First-principles data

When substitutional Bi on the Si site (site 4 of 5) in Si5C7 in Pmm2 (1 of 20 replaced) is calculated with r²SCAN+SOC (remark: doubtful: it includes the strain energy of another functional's geometry), the substitution energy is 7.36 eV. When the (111) facet of Rb2ReCl6 in Fm-3m (t_film = 23.0 Å) is calculated with r²SCAN (remark: not the ground state), the largest spin moment on one atom is 2.064 μB. When the (010) facet of ordered Mg0.25Zn0.75O in Cmcm (t_film = 7.8 Å) is calculated with PBEsol, the ionization potential is 4.91 eV. We ran vdW-DF-cx on a neutral vacant Au site in PtPd6Au2 in C2/m (36-atom supercell, referenced to the pure elements) (remark: doubtful: it includes the strain energy of another functional's geometry) and found that its defect formation energy is 1.80 eV. When substitutional Te on the Bi site in alpha-bismuth ferrite (1 of 6 replaced) is calculated with PBEsol (remark: doubtful), the net spin moment of the cell is 0.396 μB and the largest spin moment on one atom is 3.529 μB. When 1T-VTe2 in P-3m1 is calculated with r²SCAN+D3(BJ), the density of states within about 0.4 eV of the Fermi level is 0.711 states/eV per atom, the spin polarisation near the Fermi level is 71.53 % and the largest spin moment on one atom is 1.649 μB. We ran PBEsol on BaZnSe2 in P42/m and found that its mean electron mass is 0.30 electron masses. We ran rev-vdW-DF2 on the (110) surface of Hf2Zr2N3 in C2/m (9.2 Å film) and found that its work function is 3.52 eV. When substitutional Sc on the Hf site in HfAuCu4 in F-43m (1 of 4 replaced) is calculated with optB88-vdW, the density of states within about 0.4 eV of the Fermi level is 0.443 states/eV per atom. We ran PBEsol on a neutral vacant I site (next to 1 Rb and 5 Tl) in RbTl3I4 in Cmmm (32-atom supercell, referenced to the pure elements) and found that its defect formation energy is 2.89 eV. We ran PBEsol on HfPd4In3 in I4/mmm (remark: without LO-TO splitting) and found that its top optical phonon is 167 cm⁻¹. We ran PBEsol on a neutral interstitial O atom in YCuAs2 in C2/m (32-atom supercell) and found that its density of states within about 0.4 eV of the Fermi level is 0.176 states/eV per atom. When LaTa3O9 in Pnma is calculated with AM05, the calculated widest gap near the Fermi level is 2.778 eV and the calculated gap between filled and empty levels is 2.778 eV. In the lab, LaTa3O9 (perovskite) shows a band gap of 3.87 eV. When rock-salt KBr in Fm-3m is calculated with SCAN, the onset of strong absorption (10 per μm) is 5.964 eV, the reflectance at 589 nm is 6.085 %, the refractive index at 589 nm is 1.655, the extinction coefficient at 589 nm is 0.000, the refractive index at 193 nm is 2.135 and the extinction coefficient at 193 nm is 0.209. Measurements on KBr (Fm-3m) find a refractive index of 1.53 (infrared). When a neutral vacant Si site (site 2 of 3) in a sheet of SiAs (silicon arsenide) (36-atom supercell) is calculated with mBEEF, the electron affinity is 4.86 eV. When the (100) facet of WTi3Mo2C6 in C2/m (t_film = 9.2 Å) is calculated with r²SCAN, the mean distance to the nearest neighbour is 2.076 Å, the distance between the film's outermost nuclei is 7.704 Å and the shortest distance between two atoms is 2.008 Å.